LDA run on tetragonal CsRbTi₄C₂P₂ (I4mm) (remark: doubtful: it includes the strain energy of another functional's geometry) finished: excess enthalpy over a mechanical mixture of P4mm RbTi₂CP and P4mm CsTi₂CP = 4.394 meV per atom